formula	system	method	remark	segregation energy from the film's middle (negative if favorable) [eV per Al]
a free-standing (111) film of 6 cation layers cut from polar orthorhombic (Pca21) HfO2	polar axis c, 1×2 cell, with 2 × (OH⁻ added on the positive face and H⁺ added on the negative face), doped with 2 Al for Hf and 1 O vacancy per 90 Å² cell, dopants in the outermost cation layer at the polarization's negative face	PBEsol on r2SCAN+rVV10 geometries	the same calculation in r2SCAN+rVV10 missed its lab check; includes a lasting rearrangement of the host	-1.023